Simulation summary

LDA gives the Mn-Fe-Ni compound MnFe2Ni3 (space group P2/m) a DOS within ~0.2 eV of EF of 1.172 states/eV per atom, a spin polarization P close to the Fermi level of 23.27 % and a max. atomic spin moment ms of 2.275 μ_B.